Computed values

3C-SiC in F-43m, B on Si's site, 3C polytype, charge 0, spin 1/2, about C3v symmetry, nucleus: Si with 4 C at 1.89 Å, 3.47 Å from the atom with the most spin, mean of 3 alike
functional: PBEsol on HSE06 geometries
local spin population from Voronoi analysis: 0.000 electrons

monoclinic HfO$_2$, N$_{O}$–C$_{O}$ complex, charge 0, spin 1/2, on the O site with 4 Hf at a mean 2.20 Å and the O site with 3 Hf at a mean 2.08 Å, about C1 symmetry, nucleus: Hf with 6 O at 2.07 to 2.19 Å and 1 N at 2.35 Å, 2.99 Å from the atom with the most spin
functional: PBEsol on HSE06 geometries
remark: this charge is never the stable one
local spin population from Voronoi analysis: 0.032 electrons

diamond cubic Si in Fd-3m, Zn on Si's site next to interstitial H, charge 0, spin 1/2, about C1 symmetry, nucleus: Si with 3 Si at 2.32 to 2.35 Å and 1 Zn at 2.39 Å, with the most spin
functional: PBEsol on HSE06 geometries
remark: probably depends on the cell's size
local spin population from Voronoi analysis: 0.104 electrons

beta-N$_4$Si$_3$ in P6$_3$/m, Zn$_{Si}$, charge 0, spin 1, about Cs symmetry, nucleus: Si with 4 N at 1.72 to 1.73 Å, 4.1 Å from the atom with the most spin, mean of 2 alike
functional: PBEsol on HSE06 geometries
local spin population from Voronoi analysis: 0.000 electrons